formula  system  theory  remark  result
interstitial N at the coincidence interface of tetragonal MoSi2(110) with Ti-terminated TiN(111)  one solute atom per 0.71 nm², matched at 4:9 surface cells, rotated by 0.1°, TiN strained by 0.9% and 0.6%  DFT (r2SCAN)  not checked against measurements; an idealized interface, with no sites tried inside the TiN; the conductor would break within itself first  free-surface segregation energy from an interstitial site in bulk MoSi2 (negative if bound) (solute on the TiN fracture surface) -5.81 eV
interstitial hydrogen at the coincidence interface joining the (110) face of tetragonal MoSi2 to the nitrogen-terminated (0001) face of TaN in the WC structure  interfacial solute density of one atom per 0.71 nm², 4:9 surface cells in coincidence at 0.1°, TaN side strained by 2.8% and 2.5%  DFT (r2SCAN)  not checked against measurements; an idealized interface, with no sites tried inside the TaN; the host has moments that may be an artifact; the fracture surfaces are metastable  free-surface segregation energy from an interstitial site in bulk MoSi2 (negative if bound) (solute on the MoSi2 fracture surface) -1.85 eV